First-principles data

| crystal | symmetry | case | theory | remark | total spin magnetic moment of the cell [μ_B] | maximum local spin moment [μ_B] |
|---|---|---|---|---|---|---|
| HfSiO4 | I-4m2 | B substituting for Si, under +1% of biaxial strain in the (001) plane (on the ordered crystal's own axes), 1 in 4 | AM05 | - | 1 | 0.195 |
| sodium ferrite | C2/m, monoclinic | Ba-for-Na substitution, 1 in 8 | r2SCAN | doubtful: the moment doesn't fit the electron count, so bands are partly filled on this k-mesh | 0.651 | 4.059 |